When tetragonal IrNiCuAl$_{3}$ in P4mm is calculated with rev-vdW-DF2, the E$_{f}$ is -0.61 eV per atom.

When La2C2N4ClF in Pm is calculated with HSE06, the E$_{f}$ is -1.53 eV per atom.

When trigonal Ge$_{3}$C in P$\bar{3}$m1 is calculated with PBEsol, the E$_{f}$ is 0.57 eV per atom.

When tetragonal BaCu$_{2}$Bi$_{2}$ in P4/nmm is calculated with AM05, the E$_{f}$ is -0.33 eV per atom.